Simulation summary

H₂O(aq) + Al(OH)₂(NHAlF(OH)(H₂O))(H₂O)(aq) → Al(OH)₂(NH₂)(H₂O)(aq) + AlF(OH)₂(H₂O)(aq), undissociated molecules at 1 mol/L in pure water, no explicit solvent by ωB97M-V/SMD//B3LYP-D4 (remark: checked against only a few measurements) -> Gibbs energy of reaction at 25 °C -32.5 kJ/mol, electronic energy of reaction -9.2 kJ/mol
A-type lanthanum oxide, La-site Sr complexed with O-site F (SrLa–FO), charge +1, spin 1/2, on the O site with 6 La at a mean 2.73 Å, about C1 symmetry, nucleus: O with 3 La at 2.34 to 2.49 Å and 1 Sr at 2.43 Å, 3.06 Å from the atom with the most spin by HSE (remark: a lower, rearranged state exists) -> principal ¹⁷O hyperfine value (smallest in size) 2.36 MHz, principal ¹⁷O hyperfine value (middle in size) 2.48 MHz, principal ¹⁷O hyperfine value (largest in size) -22.4 MHz, core-polarization part of the isotropic ¹⁷O hyperfine coupling 7.10 MHz
InF3(01-12), ligand transfer F* + SiHCl(CH3)2 → H* + SiFCl(CH3)2, which hands H to a top In atom (originally bonded to 6 F), 1.17 nm² cell by transition-state theory on r2SCAN+rVV10 (remark: this method missed its lab check on barriers; other bonds change too; the products lie above the transition state) -> log10 of the rate of crossing the barrier in s⁻¹ (from the gas at 1 Torr, per free site, 150 °C) 2.8, log10 of the rate of crossing the barrier in s⁻¹ (from the gas at 1 Torr, per free site, 250 °C) 2.4, log10 of the rate of crossing the barrier in s⁻¹ (from the gas at 1 Torr, per free site, 350 °C) 2.1
8-formula-unit BaTiO₃ perovskite supercell with 2 Nd substituted for Ba and 2 Al for Ti, one quasi-random cell, stress-free, space group Cm, pseudocubic axes a ≤ b ≤ c by DFT-LDA (remark: the same calculation in PBEsol on the r2SCAN+rVV10 structure missed its lab check) -> optical permittivity along a 6.03, optical permittivity along b 5.91, optical permittivity along c 5.91
a-In–Ga–Zn–O with cation ratio In:Ga:Zn = 3:2:1, Ga atom (bonded to 5 O at 1.84 to 2.27 Å), defect-free, quenched sample 4 by LAK on r2SCAN geometries (remark: such values missed their lab check; a learned potential made the glass) -> quadrupole coupling C_Q of ⁷¹Ga 16.6 MHz
Pd6 on S-deficient monolayer MoS₂ (freestanding, one S vacancy per 16 top S sites), unreacted with the surface by rev-vdW-DF2 (remark: the same calculation in r2SCAN+rVV10 missed its lab check; the flat form isn't level) -> energy of the heaped or upright form less the flat-lying form -0.81 eV
the third transition state in the aqueous cleavage of the B-O bond of B(OH)2-OSi(OH)3 (a cluster model of borosilicate glass) by HF2⁻, 6 further explicit waters, etchant at 1 mol/L, associative path; at this point: B-O breaks by B3LYP-D4/C-PCM -> B-O distance (bond to the leaving group) 1.914 Å, magnitude of the imaginary frequency 202 cm-1
F/Si(100)-(2×1) (two F per dimer, one on each atom), one impact of a neutral 25 eV Xe atom, incident along the normal, aimed at a point 0.1 Å from the highest Si atom, on a line that passes 0.59 Å from F 1.5 Å above the top and 0.10 Å from Si at the top, slab at 0 K by r2SCAN molecular dynamics (remark: not checked against measurements; one trajectory, not a mean) -> number of the slab's bonds left broken (between the atoms that remain, after relaxing) 5, number of new bonds in the slab (between the atoms that remain, after relaxing) 4
α-cristobalite SiO2(101) with 4.9 single silanols per nm², band of the Hf-N stretch of N bonded to two C and Hf (mixed with the skeletal bend at N bonded to two C and Hf; the lower in wavenumber of 2 such; one mode per cell) at the reacting site after the step O-H* + HfCp(NMe2)3 → O-Hf(C5H5)(NMe2)2* + HNMe2, 1.6 nm² cell by GGA-PBEsol (remark: not checked against measurements; the product may have lower forms) -> infrared intensity (per cell, field normal to the surface) 0.3 km/mol
titanium nitride (Fm3̄m), Hf diffusion by exchange with a vacancy, on Ti's site, paired with a vacancy of Ti, rich limits set by the pure elements or spontaneous vacancies, ignoring other compounds by PBEsol on r2SCAN geometries (remark: the same calculation in r2SCAN missed its lab check; diffusion in real samples may be far faster) -> activation energy of diffusion with equilibrium vacancies (Ti-rich) 7.17 eV, activation energy of diffusion with equilibrium vacancies (N-rich) 4.63 eV
aniline adsorbed on amorphous Ta2O5 with 4.7 OH per nm², coverage 0.79 per nm², intact by r2SCAN+rVV10 (remark: not checked against measurements; one small patch, and a learned potential made the glass; the surface is metastable, as it has a lower form) -> adsorption energy (negative if bound) -1.33 eV
amorphous Al2O3 on amorphous InGaZnO4, Zn atom (bonded to 4 O at 1.87 to 2.16 Å; 2.3 Å from the defect's centre; 0.8 Å into the amorphous InGaZnO4 from the interface) at an O vacancy (charge +2; 0.2 Å into the amorphous InGaZnO4 from the interface) in a stack by HSE06 ΔSCF (remark: atoms' shifts narrowly missed their lab check; one small model of the interface; includes a wider rearrangement of the stack) -> core-level Zn 2p binding-energy shift (relative to the mean line inside the amorphous InGaZnO4 without the defect) 0.52 eV
amorphous Ga-Zn oxide (Ga:Zn = 2:1), O atom (bonded to 3 Ga; 2.96 Å from the defect) at interstitial H (charge -1; as a hydroxyl; nearest metals Ga at 2.4 Å, Zn at 2.5 Å, Zn at 2.7 Å, Ga at 3.2 Å and Ga at 3.2 Å) by r²SCAN (remark: such values missed their lab check; a learned potential made the glass; metals trap two of the electrons) -> quadrupole coupling C_Q of ¹⁷O 5.58 MHz, field-gradient asymmetry η 0.29
4H-SiC (P63mc), P on Si's site next to a vacancy of C, on the hexagonal site of Si and the quasi-cubic site of C, net spin 0 μB at charge +3 and 1 μB at charge +2, in a metastable form at charge +2 by r²SCAN (remark: the pair isn't bound at some charges; such values missed their lab check) -> emission width at 0 K (electron capture at charge +3) 0.36 eV
SiO₂/Al₀.₂₅Ga₀.₇₅N (polar faces), N dangling bond (backed by two Ga and one Al) (charge -1; 1.0 Å into the Al0.25Ga0.75N from the interface at the N face (000-1) of Al0.25Ga0.75N; nearest its centre are N at 0.0 Å, Al at 1.8 Å and Ga at 1.8 Å) in a stack by PBEsol on HSE06 geometries (remark: atoms' shifts narrowly missed their lab check; one small model of the interface) -> initial-state N 1s binding-energy shift caused by the defect (one atom 3.1 Å from the defect's centre, the lower in value of 2 sorts there) -0.70 eV, initial-state N 1s binding-energy shift caused by the defect (mean over 2 atoms 3.1 Å from the defect's centre, the higher in value of 2 sorts there) -0.50 eV, initial-state N 1s binding-energy shift caused by the defect (mean over 3 atoms 3.2 Å from the defect's centre) -0.52 eV, initial-state O 1s binding-energy shift caused by the defect (one atom 3.2 Å from the defect's centre) -0.79 eV, initial-state N 1s binding-energy shift caused by the defect (one atom 3.3 Å from the defect's centre) -0.52 eV, initial-state O 1s binding-energy shift caused by the defect (one atom 3.4 Å from the defect's centre) -0.66 eV
isolated Ir adatom at the A-type step (square microfacet) of Re(0001) by r2SCAN+rVV10 (remark: this method missed its lab check on metal adatoms) -> adsorption energy at the step's foot, from the free atom (negative if bound) -8.250 eV